Computed values

When InGa3Te3S (space group P3m1, No. 156) (ε_biax = +1% in the (0001) plane) is calculated with SCAN+rVV10 (remark: doubtful: the cell isn't fully relaxed), the energy relative to the unstrained structure is 1.415 meV atom⁻¹ and the mean biaxial stress (tension positive) is 0.912 GPa.
When Ni2In3 (space group P-3m1) (+0.8% uniaxial strain along [11-20]) is calculated with MACE-MPA-0 (machine-learned potential), the energy relative to the unstrained structure is 0.384 meV atom⁻¹ and the σ_uniaxial (tensile > 0) is 0.843 GPa.
We ran PBEsol on Pb3Sn3S4Se2 (space group P3m1, No. 156) (+1% [0001] uniaxial strain) and found that its energy relative to the unstrained structure is 0.405 meV atom⁻¹ and its σ_uniaxial (tensile > 0) is 0.515 GPa.
When tialite (aluminium titanate) (+2% [001] uniaxial strain, lateral dimensions fixed) is calculated with rigid-ion Morse (force field) (remark: doubtful: it relaxed to a cell whose proportions differ from the given one's by over 8%), the energy relative to the unstrained structure is 2.815 meV atom⁻¹ and the σ_uniaxial (tensile > 0) is 4.220 GPa.
When SnS2 (space group R-3m) (+1.6% biaxial strain in the (0001) plane) is calculated with PET-MAD-S 1.6+D3(BJ) (machine-learned potential), the energy relative to the unstrained structure is 5.887 meV atom⁻¹ and the mean biaxial stress (tension positive) is 2.514 GPa.
When half-Heusler TaIrGe (ε_biax = -1% in the (110) plane) is calculated with PBEsol, the energy relative to the unstrained structure is 3.975 meV atom⁻¹ and the mean biaxial stress (tension positive) is -3.671 GPa.
We ran PET-MAD-S 1.6 (machine-learned potential) on In2AlN3 (space group P3m1, No. 156) (ε_biax = -3% in the (0001) plane) and found that its energy relative to the unstrained structure is 26.47 meV atom⁻¹ and its mean biaxial stress (tension positive) is -10.75 GPa.
We ran MACE-MPA-0+D3(BJ) (machine-learned potential) on CN (space group Pnnm) (+1% uniaxial strain along [010], other dimensions held) and found that its energy relative to the unstrained structure is 0.781 meV atom⁻¹ and its σ_uniaxial (tensile > 0) is 4.021 GPa.